DFT results

Hf2FeCu3Al2 in No. 156 by r2SCAN meta-GGA -> avg. Bader vol. (Hf) 14.3 Å3, avg. Bader vol. (Fe) 18.4 Å3, avg. Bader vol. (Cu) 18.0 Å3, avg. Bader vol. (Al) 9.6 Å3
Sc3Co2IrSn3 in No. 189 by r2SCAN meta-GGA -> avg. Bader vol. (Sc) 11.5 Å3, avg. Bader vol. (Co) 20.4 Å3, avg. Bader vol. (Ir) 22.7 Å3, avg. Bader vol. (Sn) 22.7 Å3
LaGe3 in No. 166 by r2SCAN meta-GGA -> avg. Bader vol. (La) 21.9 Å3, avg. Bader vol. (Ge) 22.0 Å3
LaYbAl3O7 in P21 by r2SCAN meta-GGA -> avg. Bader vol. (La) 18.6 Å3, avg. Bader vol. (Yb) 15.5 Å3, avg. Bader vol. (Al) 3.5 Å3, avg. Bader vol. (O) 16.1 Å3